First-principles data

r2SCAN gives ThCuP2 (space group P4/nmm) a magnetic moment of 0.00 μ_B/atom.